Computed values

C24H38Br2NiO2P2 in P-1; r2SCAN+rVV10 shifted to the HSE06 gap; refractive index at 589 nm in a direction 46° from the a axis 1.68; refractive index for 589 nm light polarised at an angle of 19° to the b-axis 1.77; refractive index at 28° from [001] at a wavelength of 589 nm 1.82
C2H7BaO8P in P21/c; r2SCAN+rVV10 shifted to the HSE06 gap; refractive index at 589 nm in a direction 6° from the a axis 1.56; n (E ∥ b, λ = 589 nm) 1.63; refractive index (589 nm, nearly ⊥ ab plane) 1.64